MACE-MPA-0+D3(BJ) (machine-learned potential) gives a neutral O interstitial in Al3Ga4As7 [C2, monoclinic] (28-atom simulation cell, with respect to the elemental phases) a defect formation energy of -1.9 eV.
PET-OMat-S (machine-learned potential) gives a Ta dopant on a Ge site (site 2 of 2) in hexagonal FeGe [P6/mmm, hexagonal] (1 out of 18) a substitutional energy of 0.7 eV.
TASK predicts that the (101) facet of Ge [P42/mnm, tetragonal] (hydrogen-terminated film, 9.7 Å thick) has an EA of 3.0 eV.
HSE06 hybrid DFT gives the (001) facet of Mo8NbTa2 [C2/m, monoclinic] (d_slab = 6.8 Å) a computed energy gap of 0.0 eV.